Simulation summary

## VMoTaO6 (space group P-421m), (101) surface, 8.3 Å film
MS1 results
E_vac − E_CBM: 4.51 eV

## CuCo₄ (space group #166), (101̄1) surface plane, 6.4 Å thick layer
GGA-PBEsol results
net spin moment: 1.38 μ_B/atom

## Al₄Ag₃AuSr₂ (space group #21), Sn_Al center (site 2 of 3), sublattice concentration 1/12
r²SCAN results
unit-cell parameter a: 6.353 Å
lattice constant b: 6.338 Å
unit-cell edge length c: 10.98 Å
doped-site bond distance d_avg, averaged over the 4 nearest neighbours: 2.803 Å
lattice volume change on a per-atom basis: 1.304 %

## InAgMg₂S₄ (space group #8)
GGA-PBEsol results
B0: 55 GPa